DFT results

compound & space group & system & method & remark & ΔEf [eV] \\
\hline
hexagonal CuCoRu2 & P-6m2, hexagonal & neutral cobalt antisite on the copper site, 36-atom supercell, elemental reference states & SOGGA & doubtful: it includes the strain energy of another functional's geometry & 0.02 \\
monoclinic TiZrN & C2/m, monoclinic & neutral nitrogen interstitial, 36-atom supercell, elemental reference states & vdW-DF2 & doubtful: it includes the strain energy of another functional's geometry & -3.71 \\